| Compound | Symmetry | Functional | Largest atomic moment [μB] | Magnetisation [T] | Lead of parallel spins over the best other order [meV per magnetic atom] |
|---|---|---|---|---|---|
| NiGaO(PO4) | C2/c | r2SCAN | 1.67 | 0.00 | -1 |